{"formula": "BaMg2Au3", "sg": "Cmcm", "xc": "r2SCAN", "field gradient Vzz (Ba) [×10²¹ V/m²]": 4.61, "field gradient's asymmetry (Ba)": 0.50, "quadrupole coupling size (Ba) [MHz]": 26.3, "highest NQR line (Ba) [MHz]": 13.7, "field gradient Vzz (Mg) [×10²¹ V/m²]": -0.80, "field gradient's asymmetry (Mg)": 0.27}
{"formula": "CaTi2O2(PO4)2", "sg": "Fdd2", "xc": "r2SCAN", "field gradient Vzz (Ca) [×10²¹ V/m²]": 3.80, "field gradient's asymmetry (Ca)": 0.25, "quadrupole coupling size (Ca) [MHz]": 3.75, "highest NQR line (Ca) [MHz]": 0.798, "field gradient Vzz (Ti) [×10²¹ V/m²]": -14.2, "field gradient's asymmetry (Ti)": 0.21}
{"formula": "LuOBr", "sg": "P4/nmm", "xc": "r2SCAN+rVV10", "field gradient Vzz (Lu) [×10²¹ V/m²]": 19.4, "field gradient's asymmetry (Lu)": 0.00, "quadrupole coupling size (Lu) [MHz]": 1638, "highest NQR line (Lu) [MHz]": 351, "field gradient Vzz (O) [×10²¹ V/m²]": 1.13, "field gradient's asymmetry (O)": 0.00}
{"formula": "Cd₅O₄(OH)₂", "sg": "P3̄m1, no. 164", "xc": "r2SCAN+rVV10", "field gradient Vzz (H) [×10²¹ V/m²]": 4.45, "field gradient's asymmetry (H)": 0.00, "quadrupole coupling size (H) [MHz]": 0.308, "highest NQR line (H) [MHz]": 0.231}
{"formula": "VNi₉Zn₂", "sg": "P4/mmm, no. 123", "xc": "r2SCAN", "field gradient Vzz (V) [×10²¹ V/m²]": 0.29, "field gradient's asymmetry (V)": 0.00, "quadrupole coupling size (V) [MHz]": 0.365, "highest NQR line (V) [MHz]": 0.078, "field gradient Vzz (Zn) [×10²¹ V/m²]": 0.15, "field gradient's asymmetry (Zn)": 0.00}
{"formula": "Cu₂AgAu₂Al₂", "sg": "C2/m, no. 12", "xc": "r2SCAN", "field gradient Vzz (Al) [×10²¹ V/m²]": -0.40, "field gradient's asymmetry (Al)": 0.21, "quadrupole coupling size (Al) [MHz]": 1.43, "highest NQR line (Al) [MHz]": 0.426}
{"formula": "Ba₂Pt₃CuSb₄", "sg": "P4̄m2, no. 115", "xc": "r2SCAN", "field gradient Vzz (Ba) [×10²¹ V/m²]": -2.63, "field gradient's asymmetry (Ba)": 0.70, "quadrupole coupling size (Ba) [MHz]": 15.0, "highest NQR line (Ba) [MHz]": 8.08, "field gradient Vzz (Cu) [×10²¹ V/m²]": -0.52, "field gradient's asymmetry (Cu)": 0.00}
{"formula": "La₄YS₇", "sg": "Cm, no. 8", "xc": "r2SCAN+rVV10", "field gradient Vzz (Y) [×10²¹ V/m²]": -1.44, "field gradient's asymmetry (Y)": 0.86}
{"formula": "C₁₃H₁₃FO₄S", "sg": "P1̄, no. 2", "xc": "r2SCAN+rVV10", "field gradient Vzz (S) [×10²¹ V/m²]": -20.4, "field gradient's asymmetry (S)": 0.23, "quadrupole coupling size (S) [MHz]": 34.2, "highest NQR line (S) [MHz]": 17.3, "field gradient Vzz (F) [×10²¹ V/m²]": 27.4, "field gradient's asymmetry (F)": 0.16}
{"formula": "CaAgScSe3", "sg": "Cmcm", "xc": "r2SCAN", "field gradient Vzz (Sc) [×10²¹ V/m²]": 2.41, "field gradient's asymmetry (Sc)": 0.06, "quadrupole coupling size (Sc) [MHz]": 12.8, "highest NQR line (Sc) [MHz]": 2.75}
{"formula": "Ca₂Zn₅Ge₃", "sg": "Ibam, no. 72", "xc": "r2SCAN", "field gradient Vzz (Ca) [×10²¹ V/m²]": 1.01, "field gradient's asymmetry (Ca)": 0.20, "quadrupole coupling size (Ca) [MHz]": 1.00, "highest NQR line (Ca) [MHz]": 0.214}
{"formula": "CuAu₈Al₂", "sg": "P1̄, no. 2", "xc": "r2SCAN", "field gradient Vzz (Cu) [×10²¹ V/m²]": 2.52, "field gradient's asymmetry (Cu)": 0.19, "quadrupole coupling size (Cu) [MHz]": 13.4, "highest NQR line (Cu) [MHz]": 6.75, "field gradient Vzz (Al) [×10²¹ V/m²]": 0.86, "field gradient's asymmetry (Al)": 0.86}